C6H16Br2GeP2 (C2/c)
functional: r2SCAN+rVV10
electron effective mass: 1.20 m_0

LiAg2US4 (P2/m, monoclinic)
functional: DFT (r2SCAN)
electron effective mass: 4.60 m_0

Li5SbO5 (C2/m, monoclinic)
functional: DFT (r2SCAN)
electron effective mass: 0.56 m_0

Rb2HgSe2 (Ibam, orthorhombic)
functional: r2SCAN+rVV10
electron effective mass: 0.29 m_0